Simulation summary

Formula & Symmetry & Case & Functional & Result \\
\hline
monoclinic ZrAuGe$_2$ & #12 & cadmium substitutional on gold, 1 in 8 & r²SCAN & density of states within about 0.4 eV of the Fermi energy 0.402 states/eV per atom \\
tetragonal Au$_5$Ag & #123 & - & r2SCAN-L & density of states within about 0.4 eV of the Fermi energy 0.289 states/eV per atom \\
cubic BaLaAl$_2$O$_6$ & #225 & scandium substitutional on lanthanum, 1 in 4 & r²SCAN & density of states within about 0.4 eV of the Fermi energy 0.619 states/eV per atom \\
orthorhombic Ni$_2$InSn & #25 & neutral indium monovacancy (next to 2 In, 6 Ni and 1 Sn), 24-atom cell & optB86b-vdW & density of states within about 0.4 eV of the Fermi energy 0.552 states/eV per atom \\
rhombohedral MgYSc$_2$Zn$_4$ & #166 & lanthanum substitutional on yttrium, 14.3% La & PBEsol & density of states within about 0.4 eV of the Fermi energy 0.662 states/eV per atom \\
orthorhombic La$_5$Pd$_2$Ga & #69 & neutral lanthanum monovacancy (14-fold site), 32-atom cell & r2SCAN+SOC & density of states within about 0.4 eV of the Fermi energy 1.023 states/eV per atom \\
tetragonal Rh$_3$CoNi$_{12}$ & #123 & platinum substitutional on nickel (site 2 of 5), 8.33% Pt & r²SCAN & density of states within about 0.4 eV of the Fermi energy 1.086 states/eV per atom; spin polarization ratio near the Fermi energy -64.80 %; total spin moment m$_s$ of the cell 14.21 Bohr magnetons; largest local spin magnetic moment μ$_{spin}$ 2.073 Bohr magnetons \\
Zr3SSe4Te & P3m1 & neutral Te vacancy, 36-atom cell & r²SCAN & density of states within about 0.4 eV of the Fermi energy 0.299 states/eV per atom \\